[PBEsol] Mg2BiVO6 (Cmcm), S(O) center (4-fold site), 1-in-24 replacement: substitution energy E_sub = 3.19 eV